{"compound": "AgNa₂KCl₄", "space_group": "Cmcm, orthorhombic", "method": "r2SCAN+rVV10", "energy above hull [meV/atom]": 47, "cohesive energy [eV/atom]": 3.22, "density [g/cm³]": 2.83}